Calculated properties

DFT-r2SCAN gives CuAl7 (space group Fm-3m) a field gradient Vzz (Cu) of 0.00 ×10²¹ V/m².